{"formula": "CrN", "sg": "P-6m2", "case": "(11-22) surface", "xc": "r2SCAN meta-GGA", "work function Φ [eV]": 3.73}
{"formula": "HfNbSi2", "sg": "P21/m", "xc": "r2SCAN meta-GGA", "volumetric mass density [g/cm3]": 8.46, "energy relative to competing phases [meV atom⁻¹]": 76, "E_coh per atom [eV/atom]": 6.26, "Fermi-level density of states [per eV per atom]": 0.46}
{"formula": "(01-15)-oriented C2 Hf1 Ti2 surface", "sg": "R-3m", "xc": "r2SCAN meta-GGA", "surface energy [J/m²]": 2.04}
{"formula": "Bi2CoSnO6", "sg": "P21/c", "xc": "r²SCAN+U+rVV10", "largest site-resolved magnetic moment [μ_B]": 2.62, "μ_0M_s [T]": 0.00, "magnetic energy difference ΔE = E_other − EFM (lowest-energy other order) [meV per magnetic atom]": -4}